DFT results

With DFT (PBEsol), we obtain for Sr2RhPtN (P4/mmm) an elastic tensor component C33 of 354.6 GPa, an elastic tensor component C44 of 24.05 GPa and a ν (Hill average) of 0.298.

Calculations on FeNb2Ta3 (0 1 0) (Cmmm, #65) (13.5 Å thick layer) with DFT (r2SCAN) yield an electronic density of states near the Fermi level (within about 0.2 eV) of 1.112 states/eV per atom, a spin polarization near EF of 5.48 % and a maximum local spin moment of 2.100 μB.

With DFT (PBEsol), we obtain for SrIrZn2 (R-3m) an electronic density of states near the Fermi level (within about 0.2 eV) of 0.562 states/eV per atom, an avg. Fermi velocity vF of 4.330 10⁵ m/s, a GH of 21.71 GPa, a Young's modulus E in the Hill approximation of 59.25 GPa, an elastic tensor component C11 of 165.7 GPa and an elastic tensor component C12 of 88.73 GPa.

Calculations on Ga3RhTi2 (P63/mmc, #194) with hybrid DFT (HSE06) yield an electronic density of states near the Fermi level (within about 0.4 eV) of 0.415 states/eV per atom.